NbV3C2P2 (P3m1) by DFT (r2SCAN) => reflectivity at 450 nm 48 %, reflectivity at 550 nm 51 %, reflectivity at 633 nm 52 %, reflectivity at 650 nm 53 %
Sc6InGa5 (Immm) by DFT (r2SCAN) => reflectivity at 450 nm 57 %, reflectivity at 550 nm 58 %, reflectivity at 633 nm 59 %, reflectivity at 650 nm 59 %
Ti₂Ga₃ (Fdd2, orthorhombic) by DFT (r2SCAN) => reflectivity at 450 nm 47 %, reflectivity at 550 nm 48 %, reflectivity at 633 nm 53 %, reflectivity at 650 nm 53 %
YTaFe (P4/nmm, tetragonal) by DFT (r2SCAN) => reflectivity at 450 nm 52 %, reflectivity at 550 nm 52 %, reflectivity at 633 nm 49 %, reflectivity at 650 nm 50 %
Mg2CuZn (Cmcm) by DFT (r2SCAN) => reflectivity at 450 nm 77 %, reflectivity at 550 nm 81 %, reflectivity at 633 nm 83 %, reflectivity at 650 nm 83 %
YInSn₂ (P4/mmm, tetragonal) by DFT (r2SCAN) => reflectivity at 450 nm 68 %, reflectivity at 550 nm 71 %, reflectivity at 633 nm 73 %, reflectivity at 650 nm 74 %
CaY₂HfAs₄ (P2/m, monoclinic) by DFT (r2SCAN) => reflectivity at 450 nm 37 %, reflectivity at 550 nm 40 %, reflectivity at 633 nm 39 %, reflectivity at 650 nm 39 %
PdPt₃Cu₂ (Fddd, orthorhombic) by DFT (r2SCAN) => reflectivity at 450 nm 63 %, reflectivity at 550 nm 67 %, reflectivity at 633 nm 71 %, reflectivity at 650 nm 72 %